DFT results

crystal, space group, case, functional, remark, result
beta-Ga2O3, C2/m, "Be on Ga's site next to a vacancy of O, on the Ga site with 4 O neighbours at a mean 1.84 Å and the O site with 3 Ga neighbours at a mean 1.91 Å, net spin 1 μB at charge 0 and 0 μB at charge -1, in a metastable form at charge -1", r2SCAN meta-GGA, one charge is never the lowest (negative U); such energies were too low in their lab check, vertical optical transition energy for electron ionization at q = -1 1.87 eV
HfZrO4, Pc, "Si on Hf's site next to a vacancy of O, on the O site with 2 Hf + 1 Zr neighbours at a mean 2.11 Å, net spin 0 μB at charge 0 and 1 μB at charge -1, in a metastable form at charge -1", DD-r2SCAN, it has rearranged away from the named sites; such values missed their lab check, vertical optical transition energy for electron ionization at q = -1 1.80 eV
monoclinic HfO2, P21/c, "La on Hf's site next to Zr on Hf's site, net spin 1 μB at charge 0 and 0 μB at charge -1", HISS, the host also self-traps holes; such values missed their lab check, vertical hole photoionization energy of the defect in charge state 0 2.91 eV
hexagonal La2O3, P-3m1, "Bi on La's site, net spin 0 μB at charge +2 and 1 μB at charge +1", HSE06 hybrid DFT, one charge is never the lowest (negative U); the host also self-traps holes; such energies were too low in their lab check, vertical hole photoionization energy of the defect in charge state +2 3.42 eV
MgO, Fm-3m, "Ga on Mg's site, net spin 0 μB at charge +1 and 1 μB at charge 0", r2SCAN meta-GGA, one charge is never the lowest (negative U); such energies were too low in their lab check, "vertical optical transition energy for electron ionization at q = 0 2.34 eV; vertical luminescence energy for valence-band hole capture, initial defect charge 0 3.35 eV"
anatase (titanium dioxide), -, "point defect Vac_Ti, μ_tot(q = -1) = 1 μB, μ_tot(q = -2) = 0 μB, q = -2 in a metastable atomic configuration", DD-r2SCAN, one charge is never the lowest (negative U); such values missed their lab check, vertical optical transition energy for electron ionization at q = -2 3.05 eV
wurtzite gallium nitride, #186, "Nᵢ-As_N pair, spin magnetic moments of 0 and 1 μB in charge states +3 and +2, respectively", HISS, it has rearranged away from the named sites; one charge is never the lowest (negative U); such values missed their lab check, vertical optical transition energy for electron ionization at q = +2 4.04 eV
4H-silicon carbide, -, "S_C-Ge_Si pair, on the C h site and the Si h site, net spin polarization 1 μB in the +1 charge state and 0 μB in the 0 charge state", r2SCAN meta-GGA, the pair isn't bound at some charges; such energies were too low in their lab check, "vertical optical transition energy for electron ionization at q = 0 0.75 eV; vertical luminescence energy for valence-band hole capture, initial defect charge 0 1.85 eV"
m-zirconia, -, "point defect Au_Zr, μ_tot(q = +2) = 1 μB, μ_tot(q = +1) = 0 μB, q = +1 in a metastable atomic configuration", HSE06 hybrid DFT, the host also self-traps holes; such energies were too low in their lab check, vertical hole photoionization energy of the defect in charge state +2 1.55 eV
beta-silicon nitride, -, "Hᵢ-Ge_Si pair, spin magnetic moments of 0 and 1 μB in charge states +1 and 0, respectively", DD-r2SCAN, it has rearranged away from the named sites; one charge is never the lowest (negative U); such values missed their lab check, "vertical optical transition energy for electron ionization at q = 0 6.06 eV; vertical luminescence energy for valence-band hole capture, initial defect charge 0 0.89 eV"
alpha-quartz silica, #154, "Ge_Si-B_Si pair, μ_tot(q = -2) = 1 μB, μ_tot(q = -3) = 0 μB, q = -3 in a metastable atomic configuration", r2SCAN meta-GGA, one charge is never the lowest (negative U); the pair isn't bound at some charges; an unsure charge correction; such energies were too low in their lab check, "vertical optical transition energy for electron ionization at q = -3 2.27 eV; vertical luminescence energy for valence-band hole capture, initial defect charge -3 4.34 eV"
wurtzite beryllium oxide, #186, "point defect Vac_O, spin magnetic moments of 1 and 0 μB in charge states -1 and -2, respectively", HISS, one charge is never the lowest (negative U); such values missed their lab check, "vertical optical transition energy for electron ionization at q = -2 3.78 eV; vertical luminescence energy for valence-band hole capture, initial defect charge -2 7.06 eV"
zinc-blende ZnS, -, "point defect Vac_S, spin magnetic moments of 1 and 0 μB in charge states -1 and -2, respectively", HSE06 hybrid DFT, such energies were too low in their lab check, "vertical optical transition energy for electron ionization at q = -2 0.80 eV; vertical luminescence energy for valence-band hole capture, initial defect charge -2 2.58 eV"
wurtzite aluminum nitride, #186, "point defect Nᵢ, spin magnetic moments of 1 and 0 μB in charge states -2 and -3, respectively", r2SCAN meta-GGA, one charge is never the lowest (negative U); such energies were too low in their lab check, "vertical optical transition energy for electron ionization at q = -3 2.51 eV; vertical luminescence energy for valence-band hole capture, initial defect charge -3 2.40 eV"
sapphire (alumina), -, "point defect Te_O, spin magnetic moments of 1 and 0 μB in charge states -1 and -2, respectively", HISS, one charge is never the lowest (negative U); such values missed their lab check, "vertical optical transition energy for electron ionization at q = -2 2.93 eV; vertical luminescence energy for valence-band hole capture, initial defect charge -2 6.51 eV"
tetragonal SrTiO3, I4/mcm, "Mo on Ti's site, net spin 2 μB at charge 0 and 3 μB at charge -1", r2SCAN meta-GGA, depends on the cell's size; may include a distortion of the host itself; such energies were too low in their lab check, "vertical optical transition energy for electron ionization at q = -1 0.67 eV; vertical luminescence energy for valence-band hole capture, initial defect charge -1 1.64 eV"
rutile SnO2, P42/mnm, "C on O's site, net spin 0 μB at charge +6 and 1 μB at charge +5", HSE06 hybrid DFT, it has rearranged away from the named sites; the same atoms are lower as another defect; one charge is never the lowest (negative U); an unsure charge correction; such energies were too low in their lab check, "vertical optical transition energy for electron ionization at q = +5 2.36 eV; vertical luminescence energy for valence-band hole capture, initial defect charge +5 0.50 eV"
diamond cubic silicon, -, "Sb_Si-C_Si pair, spin magnetic moments of 0 and 1 μB in charge states +1 and 0, respectively", HISS, the pair isn't bound at some charges; such values missed their lab check, "vertical optical transition energy for electron ionization at q = 0 0.92 eV; vertical luminescence energy for valence-band hole capture, initial defect charge 0 0.51 eV"
h-BN, P63/mmc, "Al on B's site, net spin 1 μB at charge -1 and 0 μB at charge -2", DD-r2SCAN, one charge is never the lowest (negative U); such values missed their lab check, "vertical optical transition energy for electron ionization at q = -2 2.01 eV; vertical luminescence energy for valence-band hole capture, initial defect charge -2 4.73 eV"
c-indium oxide, -, "Vac_In-Ga_In pair, 6-fold O-coordinated In site (mean distance 2.19 Å) and 6-fold O-coordinated In site (mean distance 2.19 Å), total magnetic moment 1 μB for q = 0 and 0 μB for q = -1", HSE06 hybrid DFT, a lower electronic state was found; such energies were too low in their lab check, vertical optical transition energy for electron ionization at q = -1 1.80 eV
zinc-blende gallium arsenide, -, "point defect Mo_Ga, spin magnetic moments of 1 and 0 μB in charge states 0 and -1, respectively", HSE06 hybrid DFT, the spin is unsure; such energies were too low in their lab check, "vertical optical transition energy for electron ionization at q = -1 0.18 eV; vertical luminescence energy for valence-band hole capture, initial defect charge -1 1.17 eV; vertical hole photoionization energy of the defect in charge state 0 1.30 eV"
zinc-blende cadmium telluride, #216, "point defect Re_Cd, μ_tot(q = +1) = 0 μB, μ_tot(q = 0) = 1 μB, q = 0 in a metastable atomic configuration", HSE06 hybrid DFT, a lower electronic state was found; such energies were too low in their lab check, "vertical optical transition energy for electron ionization at q = 0 0.43 eV; vertical luminescence energy for valence-band hole capture, initial defect charge 0 1.08 eV"
CuAu-I ordered InGaAs₂, -, "point defect As_Ga, spin magnetic moments of 1 and 0 μB in charge states +1 and 0, respectively", HSE06 hybrid DFT, such energies were too low in their lab check, "vertical optical transition energy for electron ionization at q = 0 0.19 eV; vertical luminescence energy for valence-band hole capture, initial defect charge 0 0.44 eV"
wurtzite zinc oxide, #186, "point defect Ru_Zn, μ_tot(q = +2) = 0 μB, μ_tot(q = +1) = 1 μB, q = +1 in a metastable atomic configuration", HSE06 hybrid DFT, a lower electronic state was found; such energies were too low in their lab check, "vertical optical transition energy for electron ionization at q = +1 1.84 eV; vertical luminescence energy for valence-band hole capture, initial defect charge +1 0.70 eV"